Simulation summary

With r²SCAN+rVV10, we obtain for an O atom (bonded to H and C, and to In of the surface) of intact adsorbed iPrOH on bare (110) face of InP (coverage 0.68 per nm²) a length of the O–H bond of 0.98 angstrom, a length of the O–C bond of 1.46 angstrom, a length of the O-In bond to the substrate of 2.31 angstrom and a height h above the top non-H atom of the adsorbate-free slab of 1.0 angstrom.
Calculations on a surface O atom (bonded to H and Zr, and to C of the adsorbate; 0.4 Å above the adsorbate-free surface's top heavy atom) beside intact adsorbed benzaldehyde on hydroxylated monoclinic ZrO$_{2}$($\bar{1}$11) surface (4.5 bridging OH/nm²) (coverage 0.75 per nm²) with r²SCAN+rVV10 (remark: a bond of the surface opens) yield a length of the O–H bond of 0.97 angstrom, a length of the O–Zr bond of 2.32 angstrom and a bond length between surface O and adsorbate C of 1.51 angstrom.
With r²SCAN+rVV10, we obtain for a surface O atom (bonded to H and Hf, and to Zn of the adsorbate; 0.2 Å below the adsorbate-free surface's top heavy atom) beside the adsorbed product of the step O-H* + ZnEt2 → O-ZnEt* + C2H6 on hydroxylated ($\bar{1}$11) surface of monoclinic HfO$_{2}$ (2.3 terminal OH/nm², 2.3 bridging OH/nm², 2.3 H$_{2}$O/nm²) (coverage 0.76 per nm²) (remark: the product may have lower forms) a length of the O–H bond of 0.96 angstrom, a length of the O–Hf bond of 2.13 angstrom and a bond length between surface O and adsorbate Zn of 1.97 angstrom.
Calculations on a surface O atom (bonded to H and Si, and to Al of the adsorbate; donating an H bond to O; level with the adsorbate-free surface's top heavy atom) beside the adsorbed product of the step O-H* + AlMe3 → O-AlMe2* + CH4 on α-quartz SiO$_{2}$(0001) with a geminal silanol density of 9.7 nm⁻² (coverage 0.70 per nm²) with r²SCAN+rVV10 (remark: the product may have lower forms) yield a length of the O–H bond of 0.99 angstrom, a length of the O–Si bond of 1.67 angstrom, a bond length between surface O and adsorbate Al of 1.93 angstrom and a donated H-bond length (H···O) of 1.81 angstrom.
Calculations on a surface O atom (bonded to H and 2 Ti, and to Ti of the adsorbate; 1.2 Å below the adsorbate-free surface's top heavy atom) beside the adsorbed product of the step O-Ti(OEt)3* + H2O → O-Ti(OH)(OEt)2* + EtOH (earlier: Ti(OEt)4 monomer binds at O-H and loses OEt as EtOH) on anatase TiO$_{2}$(001) hydroxylated to 4.7 terminal OH groups/nm² (coverage 0.78 per nm²) with r²SCAN+rVV10 (remark: the real surface's full reconstruction is left out; the product may have lower forms) yield a length of the O–H bond of 0.97 angstrom, a shortest O–Ti bond of 2.08 angstrom, a longest O-Ti bond distance of 2.44 angstrom and a bond length between surface O and adsorbate Ti of 2.13 angstrom.
Calculations on a surface O atom (bonded to H and 2 Zn; donating an H bond to O; 0.1 Å above the adsorbate-free surface's top heavy atom) beside intact adsorbed C2H4 on hydroxylated wurtzite ZnO(0001) surface with 5.6 OH per nm² in bridge sites (coverage 0.92 per nm²) with r²SCAN+rVV10 (remark: the slab has an unscreened polarization field; a bond of the surface opens) yield a length of the O–H bond of 0.97 angstrom, a length of the O–Zn bond of 2.03 angstrom and a donated H-bond length (H···O) of 2.06 angstrom.
Calculations on a surface O atom (bonded to H and In, and to Ga of the adsorbate; 0.7 Å above the adsorbate-free surface's top heavy atom) beside the adsorbed product of the step O-H* + GaMe3 → O-GaMe2* + CH4 on hydroxylated (111)-oriented slab of bixbyite In$_{2}$O$_{3}$ with 3.4 bridged OH groups per nm² (coverage 0.56 per nm²) with r²SCAN+rVV10 (remark: the product may have lower forms) yield a length of the O–H bond of 0.96 angstrom, a length of the O–In bond of 2.18 angstrom and a bond length between surface O and adsorbate Ga of 1.98 angstrom.
Calculations on a surface O atom (bonded to H and 2 Al, and to Zn of the adsorbate; 0.1 Å above the adsorbate-free surface's top heavy atom) beside the adsorbed product of the step O-H* + O-ZnEt* → (O)2Zn* + C2H6 (earlier: ZnEt2 binds at O-H and loses Et as C2H6) on hydroxylated (0001) surface of α-Al$_{2}$O$_{3}$ with a bridging OH density of 15.3 nm⁻² (coverage 0.73 per nm²) with r²SCAN+rVV10 (remark: the product may have lower forms) yield a length of the O–H bond of 0.96 angstrom, a shortest O–Al bond of 1.87 angstrom, a longest O-Al bond distance of 2.07 angstrom and a bond length between surface O and adsorbate Zn of 1.93 angstrom.
Calculations on an O atom (bonded to H and C, and to Rh of the surface) of intact adsorbed tBuOH on adsorbate-free Rh (111) facet (coverage 1.01 per nm²) with r²SCAN+rVV10 yield a length of the O–H bond of 0.97 angstrom, a length of the O–C bond of 1.47 angstrom, a length of the O-Rh bond to the substrate of 2.21 angstrom and a height h above the top non-H atom of the adsorbate-free slab of 2.3 angstrom.
With r²SCAN+rVV10, we obtain for a surface O atom (bonded to H and Si, and to Ga of the adsorbate; donating an H bond to N; level with the adsorbate-free surface's top heavy atom) beside intact adsorbed GaEt3 on β-Si3N4(0001) with 6.0 OH and 6.0 NH per nm² (coverage 0.67 per nm²) (remark: the surface is metastable, as it has a lower form) a length of the O–H bond of 0.99 angstrom, a length of the O–Si bond of 1.65 angstrom, a bond length between surface O and adsorbate Ga of 2.28 angstrom and a donated H-bond length (H···N) of 1.82 angstrom.
Calculations on a surface O atom (bonded to H and La, and to Al of the adsorbate; 1.1 Å above the adsorbate-free surface's top heavy atom) beside the adsorbed product of the step O-H* + O-AlMe(OiPr)* → (O)2Al(OiPr)* + CH4 (earlier: AlMe2(OiPr) monomer binds at O-H and loses Me as CH4) on hydroxylated hexagonal La2O3(0001), with 10.0 OH per nm² (coverage 0.83 per nm²) with r²SCAN+rVV10 (remark: one of several forms of this termination; the surface is metastable, as it has a lower form; the product may have lower forms) yield a length of the O–H bond of 0.96 angstrom, a length of the O–La bond of 2.75 angstrom and a bond length between surface O and adsorbate Al of 1.77 angstrom.